Computed values

When the reaction 1/2 H2(g) → H(surface) on initially bare NiSi(010), in the setting Pnma, whose b is the shortest axis, after adsorbing 3.5 H per nm² (1.13 nm² cell) is calculated with r2SCAN+rVV10 (remark: not checked against measurements; the starting surface has a lower form), the average reaction energy from zero to this coverage is -0.64 eV and the avg. reaction energy, initial coverage 0.9 nm⁻², final coverage as stated is -0.63 eV.

We ran rev-vdW-DF2//r2SCAN+rVV10 on the reaction NH2(surface) + HF(g) → F(surface) + NH3(g) on amorphous Si3N4 with NH2 and NH (rearranged, 3.4 NH2/nm² replaced by F) (1.16 nm² supercell) (remark: not checked against measurements; its edge-sharing tetrahedra may be unusually reactive; one patch of a glass that a learned potential made) and found that its average reaction energy from zero to this coverage is -0.82 eV and its avg. reaction energy, initial coverage 2.6 nm⁻², final coverage as stated is -0.55 eV.

We ran RPBE//r2SCAN+rVV10 on the reaction Cl(surface) + HF(g) → F(surface) + HCl(g) on (2×1) Si(100) with Cl on every dimer atom, one each, after 6.8 nm⁻² of the Cl is displaced by F (1.18 nm² supercell) (remark: r2SCAN+rVV10 missed its lab check on metals) and found that its average reaction energy from zero to this coverage is -0.23 eV and its avg. reaction energy, initial coverage 5.1 nm⁻², final coverage as stated is -0.18 eV.

We ran RPBE//r2SCAN+rVV10 on the reaction HBr(g) → Br(surface) + 1/2 H2(g) on initially bare Cu(110), after adsorbing 2.8 Br per nm² (0.72 nm² cell) (remark: r2SCAN+rVV10 missed its lab check) and found that its average reaction energy from zero to this coverage is -1.15 eV.

When the reaction S(surface) + 2 H2O(g) → 2 O(surface) + H2S(g) + H2(g) on single-layer MoS2 sheet with 0.7 sulfur atoms removed per square nanometer and 2 O put in place of each (1.40 nm² supercell) is calculated with r2SCAN+rVV10 (remark: not checked against measurements), the average reaction energy from zero to this coverage is 3.04 eV.

When the reaction O(surface) + 2 HBr(g) → 2 Br(surface) + H2O(g) on a-TiO2(101) (a = anatase), initially bare, with 3.4 O per nm² each replaced by 2 Br (1.16 nm² supercell) is calculated with RPBE//r2SCAN+rVV10 (remark: not checked against measurements), the average reaction energy from zero to this coverage is -0.06 eV and the avg. reaction energy, initial coverage 2.6 nm⁻², final coverage as stated is 0.66 eV.

We ran HSE06//r2SCAN+rVV10 on the reaction NH2(surface) + 1/2 F2(g) → F(surface) + 1/2 N2(g) + H2(g) on AlN(0001), with NH2 on three in four of the top Al atoms and NH3 on the rest, after replacing 6.0 NH2 per nm² by F (1.00 nm² cell) (remark: not checked against measurements; the polar slab has an unscreened field) and found that its average reaction energy from zero to this coverage is -3.38 eV.

We ran rev-vdW-DF2//r2SCAN+rVV10 on the reaction O(surface) + 2 HCl(g) → 2 Cl(surface) + H2O(g) on initially bare RuO2(110) with 0.9 O per nm² removed and 2 Cl put in place of each (1.18 nm² supercell) (remark: not checked against measurements) and found that its average reaction energy from zero to this coverage is -2.33 eV.

We ran rev-vdW-DF2//r2SCAN+rVV10 on the reaction O(surface) + 1/2 S2(g) → S(surface) + 1/2 O2(g) on initially bare bixbyite In2O3(111), after replacing 6.8 O per nm² by S (1.78 nm² supercell) (remark: not checked against measurements) and found that its average reaction energy from zero to this coverage is 0.85 eV.

We ran HSE06//r2SCAN+rVV10 on the reaction HF(g) → HF(surface, split or whole) on fluorinated wurtzite ZnO(0001), with 5.6 bridging F per nm², after adsorbing 0.9 HF per nm² (1.08 nm² cell) (remark: not checked against measurements; a rebuilt layer, which a real surface needn't reach; the polar slab has an unscreened field) and found that its average reaction energy from zero to this coverage is -1.54 eV.

When the reaction HBr(g) → HBr(surface, split or whole) on HBr/InP(110) (0.7 molecules nm⁻² adsorbed on the clean surface) (1.47 nm² supercell) is calculated with HSE06//r2SCAN+rVV10 (remark: r2SCAN+rVV10 missed its lab check on metals), the average reaction energy from zero to this coverage is -1.50 eV.

We ran r2SCAN+rVV10 on the reaction 1/2 H2(g) → H(surface) on H-covered Pt(111) at a coverage of 7.5 H atoms/nm², starting from the clean surface (0.80 nm² supercell) (remark: this method missed its lab check; r2SCAN+rVV10's magnetism here may be an artefact) and found that its average reaction energy from zero to this coverage is -0.54 eV and its avg. reaction energy, initial coverage 5.0 nm⁻², final coverage as stated is -0.50 eV.

When the reaction 1/2 H2(g) → H(surface) on H-covered Mo(110) at a coverage of 7.2 H atoms/nm², starting from the clean surface (0.84 nm² supercell) is calculated with rev-vdW-DF2//r2SCAN+rVV10 (remark: r2SCAN+rVV10 missed its lab check), the average reaction energy from zero to this coverage is -0.73 eV and the avg. reaction energy, initial coverage 4.8 nm⁻², final coverage as stated is -0.76 eV.

We ran RPBE//r2SCAN+rVV10 on the reaction O(surface) + Br2(g) → 2 Br(surface) + 1/2 O2(g) on initially clean amorphous HfO2 with 5.0 O atoms per nm² each replaced by 2 Br (1.20 nm² supercell) (remark: not checked against measurements; a rebuilt layer, which a real surface needn't reach; one patch of a glass that a learned potential made) and found that its average reaction energy from zero to this coverage is 0.81 eV.

We ran RPBE//r2SCAN+rVV10 on the reaction F(g) → F(surface) on F-covered W(110) at a coverage of 1.2 F atoms/nm², starting from the clean surface (0.85 nm² supercell) (remark: r2SCAN+rVV10 missed its lab check) and found that its average reaction energy from zero to this coverage is -4.50 eV.

We ran RPBE//r2SCAN+rVV10 on the reaction O(surface) + 2 HCl(g) → 2 Cl(surface) + H2O(g) on initially bare α-quartz SiO2(0001), closed by siloxane bridges, after replacing 0.7 O per nm² by 2 Cl each (1.44 nm² cell) (remark: not checked against measurements) and found that its average reaction energy from zero to this coverage is 0.64 eV.

When the reaction O(g) → O(surface) on O-covered Ru(0001) at a coverage of 11.9 O atoms/nm², starting from the clean surface (0.76 nm² supercell) is calculated with RPBE//r2SCAN+rVV10 (remark: r2SCAN+rVV10 missed its lab check), the average reaction energy from zero to this coverage is -4.93 eV.

When the reaction HBr(g) → HBr(surface, split or whole) on HBr-adsorbed Ge(100) (θ = 3.1 HBr/nm², clean starting surface: p(2×2), buckled dimers) (1.28 nm² supercell) is calculated with HSE06//r2SCAN+rVV10 (remark: r2SCAN+rVV10 missed its lab check on metals), the average reaction energy from zero to this coverage is -1.96 eV and the avg. reaction energy, initial coverage 1.6 nm⁻², final coverage as stated is -1.99 eV.

We ran rev-vdW-DF2//r2SCAN+rVV10 on the reaction OH(surface) + 1/2 Cl2(g) → Cl(surface) + 1/2 O2(g) + 1/2 H2(g) on GaN(0001), with OH on three in four of the top Ga atoms and H2O on the rest, after replacing 5.7 OH per nm² by Cl (1.05 nm² cell) (remark: not checked against measurements; a rebuilt layer, which a real surface needn't reach; the polar slab has an unscreened field; the starting surface has a lower form) and found that its average reaction energy from zero to this coverage is 1.14 eV.

We ran r2SCAN+rVV10 on the reaction 1/2 H2(g) → H(surface) on H-covered Ni(100) at a coverage of 25.0 H atoms/nm², starting from the clean surface (0.96 nm² supercell) (remark: this method missed its lab check; a rebuilt layer, which a real surface needn't reach; its electronic state is in doubt) and found that its average reaction energy from zero to this coverage is -0.39 eV and its avg. reaction energy, initial coverage 16.6 nm⁻², final coverage as stated is 0.04 eV.

We ran r2SCAN+rVV10 on the reaction 1/2 Cl2(g) → Cl(surface) on Ir(111), with a quarter layer of O in fcc hollows (2×2), after adsorbing 7.9 Cl per nm² (1.02 nm² cell) (remark: this method missed its lab check) and found that its average reaction energy from zero to this coverage is -1.41 eV and its avg. reaction energy, initial coverage 3.9 nm⁻², final coverage as stated is -1.08 eV.

We ran rev-vdW-DF2//r2SCAN+rVV10 on the reaction Cl(g) → Cl(surface) on initially bare GaAs(110), after adsorbing 11.8 Cl per nm² (1.35 nm² cell) (remark: r2SCAN+rVV10 missed its lab check on metals; a rebuilt layer, which a real surface needn't reach) and found that its average reaction energy from zero to this coverage is -2.92 eV.

We ran RPBE//r2SCAN+rVV10 on the reaction OH(surface) + HBr(g) → Br(surface) + H2O(g) on surface-hydroxylated hexagonal La2O3(0001) with a rearranged, OH-bearing structure, after replacement of 7.5 × 10¹⁴ OH/cm² with Br (1.20 nm² supercell) (remark: not checked against measurements; a rebuilt layer, which a real surface needn't reach) and found that its average reaction energy from zero to this coverage is -0.96 eV and its avg. reaction energy, initial coverage 5.0 nm⁻², final coverage as stated is -1.52 eV.

We ran rev-vdW-DF2//r2SCAN+rVV10 on the reaction 1/2 Cl2(g) → Cl(surface) on Cl-covered Al(110) at a coverage of 8.9 Cl atoms/nm², starting from the clean surface (0.90 nm² supercell) (remark: r2SCAN+rVV10 missed its lab check; a rebuilt layer, which a real surface needn't reach) and found that its average reaction energy from zero to this coverage is -2.30 eV and its avg. reaction energy, initial coverage 6.7 nm⁻², final coverage as stated is -2.32 eV.